ZrAu2 (I4/mmm): calculated and measured properties

### Lattice constant a
| source | value | notes |
|---|---|---|
| RPBE | 3.624 Å | calculated |
| optB88-vdW | 3.596 Å | calculated |
| HSE06 | 3.555 Å | calculated |
| PBE0 | 3.569 Å | calculated |
| PBE+D3 | 3.547 Å | calculated |
| revTPSS | 3.538 Å | calculated |
| r²SCAN | 3.576 Å | calculated |
| LDA | 3.517 Å | calculated |
| B3LYP | 3.645 Å | calculated |
| PBE | 3.595 Å | calculated |
| vdW-DF3-opt2 | 3.567 Å | calculated |
| PBEsol | 3.541 Å | calculated |
| rVV10 | 3.624 Å | calculated |
| MS2 | 3.545 Å | calculated |
| expt. | 3.53 Å | MoSi2 type |

### Lattice constant c
| source | value | notes |
|---|---|---|
| r²SCAN+rVV10 | 8.794 Å | calculated |
| BEEF-vdW | 8.948 Å | calculated |
| PBE0 | 8.789 Å | calculated |
| LDA | 8.655 Å | calculated |
| revPBE | 8.896 Å | calculated |
| MS2 | 8.751 Å | calculated |
| vdW-DF-cx | 8.759 Å | calculated |
| HSE06 | 8.8 Å | calculated |
| r²SCAN | 8.795 Å | calculated |
| BLYP | 8.937 Å | calculated |
| PBEsol | 8.732 Å | calculated |
| SCAN | 8.704 Å | calculated |
| PBE | 8.849 Å | calculated |
| HSEsol | 8.713 Å | calculated |
| expt. | 8.732 Å | MoSi2 type |